Computed values

VP in I4_1md was studied in GGA-PBEsol, where its shear modulus (Hill average) equals 121.8 GPa, its Young's modulus (Hill average) equals 302.3 GPa, its elastic constant C11 equals 334.4 GPa, its elastic constant C12 equals 176.6 GPa, its elastic constant C13 equals 119.3 GPa and its elastic constant C33 equals 275.7 GPa.
GaIn4P4As in I-4m2 was studied in GGA-PBEsol, where its shear modulus (Hill average) equals 33.49 GPa, its Young's modulus (Hill average) equals 86.13 GPa, its elastic constant C11 equals 118.9 GPa, its elastic constant C12 equals 29.43 GPa and its elastic constant C13 equals 52.35 GPa.
Within SevenNet-0 (machine-learned potential), Ru2V3 in P4/mmm is found to have a shear modulus (Hill average) of 57.27 GPa, a Young's modulus (Hill average) of 158.3 GPa, an elastic constant C11 of 304.5 GPa, an elastic constant C12 of 195.3 GPa, an elastic constant C13 of 191.7 GPa and an elastic constant C33 of 257.4 GPa.
BiSbSe3 in Cm was studied in MACE-MPA-0 (machine-learned potential), where its shear modulus (Hill average) equals 8.76 GPa, its Young's modulus (Hill average) equals 22.49 GPa, its highest zone-centre vibration of the computed cell equals 202.8 cm⁻¹, its energy relative to the P21/m order equals -3.295 meV/atom, its Poisson's ratio (Hill average) equals 0.284 and its longitudinal speed of sound in a polycrystal equals 2.215 km/s.
VNbTa2C3 in Cm was studied in PET-OMat-S (machine-learned potential), where its shear modulus (Hill average) equals 135.2 GPa, its Young's modulus (Hill average) equals 339.8 GPa, its Poisson's ratio (Hill average) equals 0.257, its longitudinal speed of sound in a polycrystal equals 6.238 km/s, its transverse speed of sound in a polycrystal equals 3.568 km/s and its elastic Debye temperature equals 514.0 K.
BiLuH2O2S2 in Pm was studied in MACE-MPA-0 (machine-learned potential), where its shear modulus (Hill average) equals 19.23 GPa, its Young's modulus (Hill average) equals 50.84 GPa, its Poisson's ratio (Hill average) equals 0.322, its longitudinal speed of sound in a polycrystal equals 3.464 km/s, its transverse speed of sound in a polycrystal equals 1.776 km/s and its elastic Debye temperature equals 233.1 K.
Within GGA-PBEsol, TiCr2NiO6 in R3 is found to have a shear modulus (Hill average) of 93.61 GPa, a Young's modulus (Hill average) of 246.4 GPa, an elastic constant C11 of 347.1 GPa, an elastic constant C12 of 162.6 GPa, an elastic constant C13 of 168.5 GPa and an elastic constant C33 of 317.4 GPa.
Within MACE-MPA-0 (machine-learned potential), ordered Mo0.5W0.5C in P-6m2 is found to have a shear modulus (Hill average) of 198.8 GPa, a Young's modulus (Hill average) of 516.4 GPa, an elastic constant C11 of 683.6 GPa, an elastic constant C12 of 262.6 GPa, an elastic constant C13 of 279.8 GPa and an elastic constant C33 of 866.2 GPa.
Within DFT-LDA, ZrSe2 in R-3m is found to have a shear modulus (Hill average) of 14.65 GPa, a Young's modulus (Hill average) of 38.72 GPa, an elastic constant C11 of 114.3 GPa, an elastic constant C12 of 24.47 GPa and an elastic constant C13 of 12.99 GPa.
Within EAM (force field), NiPdCoFe3 in P3m1 is found to have a shear modulus (Hill average) of 57.75 GPa, a Young's modulus (Hill average) of 155.7 GPa, an elastic constant C11 of 284.9 GPa, an elastic constant C12 of 128.7 GPa, an elastic constant C13 of 103.4 GPa and an elastic constant C33 of 301.3 GPa.
Within PET-MAD-S 1.6+D3(BJ) (machine-learned potential), CI3F in Pnma is found to have a shear modulus (Hill average) of 4.32 GPa, a Young's modulus (Hill average) of 11.28 GPa and a Poisson's ratio (Hill average) of 0.307.
Within GGA-PBEsol, TiO2 in P4_2/mnm (in the unit cell of SnO2) is found to have a shear modulus (Hill average) of 74.19 GPa, a Young's modulus (Hill average) of 173.8 GPa, an elastic constant C11 of 135.0 GPa, an elastic constant C12 of 22.92 GPa and an elastic constant C13 of 80.85 GPa. As measured, unstrained TiO2 (rutile, P42/mnm) has a shear modulus of 115 GPa (isotropic average), a Young's modulus of 283 GPa (ceramic), a C11 of 271.43 GPa (single crystal, 298 K), a C12 of 176 GPa (single crystal, 293 K) and a C13 of 149.57 GPa (single crystal, 298 K).
Cr4W5 in I4/mmm was studied in SevenNet-0 (machine-learned potential), where its shear modulus (Hill average) equals 38.21 GPa, its Young's modulus (Hill average) equals 109.2 GPa, its elastic constant C11 equals 309.2 GPa, its elastic constant C12 equals 232.7 GPa, its elastic constant C13 equals 226.0 GPa and its elastic constant C33 equals 303.0 GPa.
Within PET-OMat-S (machine-learned potential), ordered MoSn0.5Si0.5 in R3m is found to have a shear modulus (Hill average) of 57.43 GPa, a Young's modulus (Hill average) of 154.1 GPa, an elastic constant C11 of 208.7 GPa, an elastic constant C12 of 101.0 GPa, an elastic constant C13 of 157.0 GPa and an elastic constant C33 of 272.9 GPa.
SnMgCs2S4 in I-42m was studied in r²SCAN, where its shear modulus (Hill average) equals 13.18 GPa, its Young's modulus (Hill average) equals 33.45 GPa, its elastic constant C11 equals 43.08 GPa, its elastic constant C12 equals 9.28 GPa and its elastic constant C13 equals 7.00 GPa.
Within optB88-vdW, La2GeBr2 in R-3m is found to have a shear modulus (Hill average) of 15.47 GPa, a Young's modulus (Hill average) of 38.79 GPa, an elastic constant C11 of 68.25 GPa, an elastic constant C12 of 19.00 GPa and an elastic constant C13 of 13.62 GPa.